Computed values

DFT-HSE06 run on Nb8Fe (Fmmm), (001) surface, 6.8 Å film finished: calculated band-gap energy = 0.0 eV
DFT (LDA) run on YZnPS (R-3m), nanosheet, 2 layers finished: harmonic average of the effective mass of holes over crystal directions = 0.203 m_0
BLYP run on Pb3S2Te (C2/c), (010) surface, 6.5 Å film (remark: doubtful: it includes the strain energy of another functional's geometry) finished: γ_surf = 0.3 J m⁻²
HSE03 run on CoNi₃Cu₂ (Pmn2₁), (100) slab, 6.2 Å film finished: magnetic moment = 0.7 μB/atom
DFT-r2SCAN run on Pb₃Sn₃SeTe₅ (P2/m), neutral tin monovacancy (VSn) (next to 1 Se and 5 Te), 24-atom cell, from the pure elements finished: formation enthalpy = 0.7 eV
DFT-r2SCAN run on CsCl-type CoGa, magnesium on the gallium site (MgGa), 1 in 16 finished: DOS within ~0.4 eV of EF = 0.519 states/eV per atom
DFT-PBEsol run on Hf₂TiGeO₈ (Pmmm), niobium on the titanium site (NbTi), 1 in 4 finished: energy of substitution = 1.4 eV
DFT-HSE06 run on Al2O3 (C2/c), (010) surface, 8.6 Å film finished: calculated lowest direct bandgap = 5.265 eV [experimental value: bulk Al2O3 (sapphire, R-3c): band gap 9.0 eV (300 K)]
TASK run on Ba2CN2Br2 (C2/m) finished: calculated lowest direct bandgap = 5.848 eV
vdW-DF2 run on Sc₆Sb₂As₃Te (C2/m), neutral antimony monovacancy (VSb), 36-atom cell, from the pure elements (remark: doubtful: it includes the strain energy of another functional's geometry) finished: formation enthalpy = 2.2 eV
mBEEF run on Nb2Ta2VAl (C2/m) finished: mean atomic volume = 17 Å³/atom
HSEsol run on Cs₄Se₂TeS₃ (P1) finished: calculated band-gap energy = 1.7 eV
MACE-MPA-0 (machine-learned potential) run on Ge₅Si₃C₆ (Cm), arsenic on the silicon site (AsSi) (site 3 of 3), 1 in 9 finished: energy of substitution = 0.4 eV
DFT-r2SCAN run on YHfPt₄Ga₂ (P-6m2), (11-20) slab, 8.6 Å film finished: work function φ = 4.3 eV
DFT-HSE06 run on Sr₅SnSe₆ (C2/m) finished: calculated band-gap energy = 2.8 eV
HISS run on Y₄AlCl₅ (P-1), neutral chlorine monovacancy (VCl) (site 3 of 3), 30-atom cell finished: DOS within ~0.4 eV of EF = 0.268 states/eV per atom
DFT-HSE06 run on Ca3Mg3In2 (P-62m) finished: calculated band-gap energy = 0.0 eV
DFT-PBEsol run on Hf₈ZrTi₃N₄ (C2/m) finished: E_form = -1.0 eV/atom
DFT-r2SCAN run on Hf₂MoSi₂ (P4/mbm) finished: mean atomic volume = 17 Å³/atom
DFT-PBEsol run on KNa₃Nb₄O₁₂ (Im-3m) finished: E_form = -2.6 eV/atom
DFT-HSE06 run on Y2Pd2Ga3 (C2/m), neutral Ga vacancy (6-fold site), 28-atom cell, from the pure elements (remark: doubtful: it includes the strain energy of another functional's geometry) finished: formation enthalpy = 1.9 eV
DFT-PBEsol run on ZrIrSn (P-62c), platinum on the iridium site (PtIr) (10-fold site), 1 in 12 finished: DOS within ~0.4 eV of EF = 0.365 states/eV per atom
rev-vdW-DF2 run on Cr₃Pd₂, (110)-oriented film, about 8 Å thick, with Ta for the outermost Cr finished: DOS within ~0.2 eV of EF = 1.159 states/eV per atom, spin polarisation in the vicinity of the Fermi level = -2.48 %, max. atomic spin moment ms = 0.233 Bohr magnetons
DFT-r2SCAN run on L12 Fe₃Ge, beryllium on the iron site (BeFe), 1 in 24 finished: DOS within ~0.4 eV of EF = 0.498 states/eV per atom, spin polarisation in the vicinity of the Fermi level = -11.63 %, max. atomic spin moment ms = 2.810 Bohr magnetons
r2SCAN+D3(BJ) run on NbW₃Se₈ (Pmm2), iodine on the selenium site (ISe) (site 2 of 4), 1 in 16 (remark: doubtful) finished: cell length b = 12.85 Å
DFT-r2SCAN run on YCuSi3 (P2/m), (110) surface, 8.4 Å film finished: work function φ = 4.0 eV
DFT-r2SCAN run on SnGeTe₂ (Cm) finished: lattice constant a = 7.912 Å, cell length b = 4.331 Å, unit-cell edge length c = 28.53 Å
DFT-r2SCAN run on Sc4C2SbTe (P-6m2), (11-20) surface, 8.6 Å film finished: mean nearest-neighbour distance = 2.375 Å, extent of the slab's atomic coordinates along the surface normal = 8.819 Å, smallest interatomic separation = 2.130 Å
r2SCAN-L run on BaNb7O9 (P4/mmm), Bi substituting for Nb (site 3 of 3), 1 in 14 finished: DOS within ~0.4 eV of EF = 0.281 states/eV per atom
DFT-r2SCAN run on Ir4Al (I4/m), (001) surface, 9.6 Å film finished: DOS within ~0.2 eV of EF = 0.845 states/eV per atom
TM run on In6AlP5Sb2 (R3m), neutral Sb vacancy (next to 1 Al and 3 In), 42-atom cell (remark: doubtful: the moment doesn't fit the electron count, so bands are partly filled on this k-mesh) finished: net spin magnetic moment per cell = 0.645 Bohr magnetons, max. atomic spin moment ms = 0.087 Bohr magnetons
DD-RSH-CAM run on SrN₆ (Fddd), silicon on the nitrogen site (SiN) (3-fold site), 1 in 36 (remark: doubtful) finished: calculated widest band gap in the vicinity of the Fermi level = 3.173 eV